First-principles data

With HSE12s+SOC, we obtain for Zr$_{2}$PdH$_{2}$ (100) [I4/mmm, #139] (9.5 Å film) (remark: doubtful: it includes the strain energy of another functional's geometry) a γ$_{surf}$ of 1.80 J m-2.
Calculations on the (101) surface of Ta2Ru3Al [P4/mmm] (8.8 Å film) with DFT (PBEsol) yield a γ$_{surf}$ of 3.21 J m-2.
With DFT (r2SCAN), we obtain for MoNi$_{3}$ (10-10) [P6$_{3}$/mmc, #194] (8.7 Å film) a γ$_{surf}$ of 2.51 J m-2.
With DFT (PBEsol), we obtain for Fe$_{3}$CoPt$_{4}$ (110) [P4/mmm, #123] (7.6 Å film) a γ$_{surf}$ of 2.56 J m-2.
With hybrid DFT (HSE06), we obtain for FeCo$_{5}$ (010) [Cmmm, #65] (5.3 Å film) (remark: doubtful: it includes the strain energy of another functional's geometry) a γ$_{surf}$ of 1.81 J m-2.
Calculations on the (110) surface of RhAu2Zn3 [P4/mmm] (6.4 Å film) with DFT (LDA) (remark: doubtful: it includes the strain energy of another functional's geometry) yield a γ$_{surf}$ of 1.82 J m-2.
Calculations on LiRuO$_{3}$ (001) [Pnma, #62] (10.0 Å film) with hybrid DFT (HSE06) (remark: doubtful: it includes the strain energy of another functional's geometry) yield a γ$_{surf}$ of 0.35 J m-2.
With DFT (PBEsol), we obtain for RhNi$_{4}$ (100) [I4/m, #87] (8.4 Å film) a γ$_{surf}$ of 2.77 J m-2.
Calculations on ZnIr$_{2}$Sn$_{2}$ (0001) [P-3m1, #164] (11.0 Å film) with DFT (PBEsol) yield a γ$_{surf}$ of 0.79 J m-2.
With r2SCAN+D3(BJ), we obtain for Y$_{2}$Cu$_{2}$O$_{5}$ (100) [C2/m, #12] (5.7 Å film) a γ$_{surf}$ of 1.05 J m-2.
With r2SCAN+rVV10, we obtain for the (110) surface of Ni2CuSb [Fm-3m] (10.4 Å film) a γ$_{surf}$ of 1.39 J m-2.
Calculations on LuAuIn (10-10) [P-62m, #189] (20.0 Å film) with hybrid DFT (HSE06) (remark: doubtful: it includes the strain energy of another functional's geometry) yield a γ$_{surf}$ of 1.37 J m-2.
Calculations on the (110) surface of Ca3PbH2 [Cmcm] (6.9 Å film) with BEEF-vdW (remark: doubtful: it includes the strain energy of another functional's geometry) yield a γ$_{surf}$ of 0.79 J m-2.
With PET-OMat-S (machine-learned potential), we obtain for HfCu$_{2}$ (11-20) [P6/mmm, #191] (10.6 Å film) a γ$_{surf}$ of 1.74 J m-2.
Calculations on Pb$_{2}$HgO$_{2}$Cl$_{2}$ (010) [C2/m, #12] (9.7 Å film) with DFT (r2SCAN) yield a γ$_{surf}$ of 0.38 J m-2.
Calculations on the (11-20) surface of In5N3P2 [R3m] (7.5 Å film) with optPBE-vdW (remark: doubtful: it includes the strain energy of another functional's geometry) yield a γ$_{surf}$ of 0.69 J m-2.